Computed values

Q: What does DFT (r2SCAN) give for C_As at the As core of the vacancy-type Frank partial dislocation in gallium arsenide (GaAs) (space group F-43m) (b = 1/3⟨111⟩, line direction ⟨110⟩, stacking fault on (111), lowest-energy core structure found, one defect per 16.0 Å of dislocation line)?
A: The distance between C and its closest neighboring atom at the core, charge -1 is 2.00 angstrom, the Löwdin charge on C at the dislocation core in charge state -1 is -0.78 e, the separation between the most favourable binding site and the centre of the dislocation core in charge state -1 is 5.5 angstrom and the ΔV/V (Voronoi) of its most favorable site in the clean core (q = -1) is -5.8 %.

Q: What does DFT (r2SCAN) give for substitutional C on the As site at the B-core 30° Shockley partial in boron arsenide (BAs) (space group F-43m) (Burgers vector 1/6⟨112⟩, line along ⟨110⟩, glide plane (111), core structure: glide set, with its core atoms paired along the line, one defect per 13.5 Å of line)?
A: The d<sub>min</sub>(C–X) in bulk, X = any neighboring atom, charge state -1 is 1.72 angstrom and the q_Löwdin(C), bulk, defect charge -1 is -0.32 e.